Cs2HgSn in P-4m2 was studied in r²SCAN, where its density equals 4.75 g/cm³, its energy above competing phases equals 78 meV/atom, its cohesive energy equals 1.54 eV/atom and its states at Fermi level equals 0.43 per eV per atom.
Sr2CrMoO6 in I4/m was studied in r2SCAN+U, where its density equals 5.77 g/cm³ and its energy above competing phases equals -8 meV/atom.
Within r²SCAN, SrMgPd3Si in P-6m2 is found to have a density of 6.82 g/cm³, a cohesive energy of 4.11 eV/atom and a states at Fermi level of 0.30 per eV per atom.
Cs2HfZr3O9 in R3m was studied in r²SCAN, where its density equals 6.03 g/cm³, its energy above competing phases equals 85 meV/atom and its cohesive energy equals 6.60 eV/atom.
Within r²SCAN, MgV2Se4 in I4_1/amd is found to have a density of 4.68 g/cm³, an energy above competing phases of 62 meV/atom and a cohesive energy of 4.10 eV/atom.
Within r2SCAN+rVV10, CsMn4As3 in P4/mmm is found to have a density of 5.18 g/cm³ and a cohesive energy of 3.56 eV/atom.
RbTlSeO3 in P-3m1 was studied in r²SCAN, where its density equals 5.44 g/cm³, its energy above competing phases equals -1 meV/atom and its cohesive energy equals 3.55 eV/atom.
ScCoSi2 in R-3m was studied in r²SCAN, where its density equals 4.57 g/cm³, its energy above competing phases equals 73 meV/atom, its cohesive energy equals 5.17 eV/atom and its states at Fermi level equals 0.38 per eV per atom.
Within r2SCAN+U, Ni4AlO8 in P-1 is found to have a density of 5.01 g/cm³.
Lu2CdS4 thiospinel was studied in r²SCAN, where its density equals 5.80 g/cm³, its energy above competing phases equals -23 meV/atom and its cohesive energy equals 4.99 eV/atom. In experiments on Lu2CdS4 (Fd-3m), the density is 5.85 g/cm³ (spinel).
barium metaniobate in P6_3/mcm was studied in r²SCAN, where its density equals 4.96 g/cm³, its energy above competing phases equals 13 meV/atom and its cohesive energy equals 6.64 eV/atom. In experiments on BaNb2O6 (phase not stated), the density is 5.44 g/cm³.
Cs2ZrCl6 in Fm-3m was studied in r²SCAN, where its density equals 3.26 g/cm³, its energy above competing phases equals -162 meV/atom and its cohesive energy equals 3.98 eV/atom. When it is measured, the density is 3.33 g/cm³ (cubic).
ZrVNiB6 in Pmma was studied in r²SCAN, where its density equals 5.77 g/cm³, its energy above competing phases equals 24 meV/atom, its cohesive energy equals 6.44 eV/atom and its states at Fermi level equals 0.34 per eV per atom.
MnFe2Ge2 in Pmma was studied in r²SCAN, where its density equals 7.36 g/cm³, its cohesive energy equals 4.11 eV/atom and its states at Fermi level equals 0.446 per eV per atom.
Within r2SCAN+rVV10, TiCuGeSb in P4/nmm is found to have a density of 7.47 g/cm³, an energy above competing phases of 81 meV/atom, a cohesive energy of 4.27 eV/atom and a states at Fermi level of 0.23 per eV per atom.
Within r²SCAN, ThPaC2 in I41/amd is found to have a density of 11.31 g/cm³, an energy above competing phases of 22 meV/atom, a cohesive energy of 7.37 eV/atom and a states at Fermi level of 0.55 per eV per atom.
ScCrH4 in P4/mmm (no spin) was studied in r²SCAN, where its density equals 3.96 g/cm³, its cohesive energy equals 3.08 eV/atom and its states at Fermi level equals 0.52 per eV per atom.
Within r2SCAN+U, LiNi4O4F in I4/mmm is found to have a density of 5.96 g/cm³ and an energy above competing phases of 42 meV/atom.
Within r2SCAN+rVV10, MnUF6 in R-3 is found to have a density of 5.54 g/cm³ and a cohesive energy of 5.40 eV/atom.
EuY2O4 in Fd-3m was studied in r²SCAN, where its density equals 5.67 g/cm³, its energy above competing phases equals 25 meV/atom and its cohesive energy equals 6.72 eV/atom.
Within r²SCAN, Ac2Au2ZnSn in Pmma is found to have a density of 10.42 g/cm³, an energy above competing phases of 31 meV/atom, a cohesive energy of 3.90 eV/atom and a states at Fermi level of 0.49 per eV per atom.
Within PBE, Cs8Tl3In3 in R3 is found to have a density of 3.28 g/cm³, an energy above competing phases of 57 meV/atom, a cohesive energy of 1.40 eV/atom and a states at Fermi level of 1.13 per eV per atom.
LiTa3OsB5 in P-1 was studied in PBE, where its density equals 12.38 g/cm³, its energy above competing phases equals 115 meV/atom, its cohesive energy equals 7.06 eV/atom and its states at Fermi level equals 0.24 per eV per atom.
NaMgSb in P4/nmm was studied in r2SCAN+rVV10, where its density equals 3.46 g/cm³, its energy above competing phases equals -121 meV/atom and its cohesive energy equals 2.56 eV/atom.
LiLaSnP2 in Cmc2_1 was studied in r²SCAN, where its density equals 4.49 g/cm³, its energy above competing phases equals 76 meV/atom and its cohesive energy equals 4.01 eV/atom.
CuCd2GaTe4 in I-42m was studied in r²SCAN, where its density equals 5.79 g/cm³, its energy above competing phases equals 25 meV/atom and its cohesive energy equals 2.68 eV/atom.
Sb2O3 in Fd-3m was studied in r²SCAN, where its density equals 5.37 g/cm³, its energy above competing phases equals -59 meV/atom and its cohesive energy equals 4.10 eV/atom. Measurements on it find a density of 5.5 g/cm³ (senarmontite, single crystal). Measurements on Sb2O3 (phase not stated) find a cohesive energy of 4.0547 eV per atom (0 K).
LiBaBi in P6_3/mmc was studied in PBE, where its density equals 5.79 g/cm³ and its cohesive energy equals 2.87 eV/atom.
CeHgF6 in Pmn21 was studied in r²SCAN, where its density equals 7.22 g/cm³, its energy above competing phases equals -11 meV/atom and its cohesive energy equals 4.32 eV/atom.
NiAlBO4 in Pnma was studied in r2SCAN+U, where its density equals 4.43 g/cm³ and its energy above competing phases equals -3 meV/atom.
Within r²SCAN, Pt4Cd3Zn in P4/mmm is found to have a density of 15.03 g/cm³, an energy above competing phases of 30 meV/atom, a cohesive energy of 3.86 eV/atom and a states at Fermi level of 0.25 per eV per atom.
Within r²SCAN, MnPtIn in P6_3/mmc is found to have a density of 11.61 g/cm³, an energy above competing phases of 95 meV/atom, a cohesive energy of 4.26 eV/atom and a states at Fermi level of 0.32 per eV per atom.